Computed values

YAG (Al₅O₁₂Y₃), phosphorus atom occupying an oxygen lattice site (PO) | HSE06 hybrid DFT (remark: the host's gap may be too narrow; not checked against measurements) | (3+/1+) level relative to the valence band maximum: 3.03 eV | (3+/1+) level's depth below the conduction band minimum: 3.26 eV | (1+/1-) level relative to the valence band maximum: 3.77 eV | (1+/1-) level's depth below the conduction band minimum: 2.52 eV